Formula; Symmetry; Theory; Volume [Å³ per atom]
BOCl; Pca2₁; r2SCAN+D4; 12.6